First-principles data

With r2SCAN, we obtain for F on O's site in amorphous InGaZnO4 (cooled at 3 K/ps) (remark: a learned potential made the glass; not checked against measurements) a standard deviation over sites of the reaction energy for filling the O vacancy from ½F2 (charge 0 when empty, +1 when filled, Fermi level at the CBM) of 0.39 eV and a standard deviation over sites of the reaction energy for filling the O vacancy from ½F2 (charge +2 when empty, +1 when filled, Fermi level at the CBM) of 0.65 eV.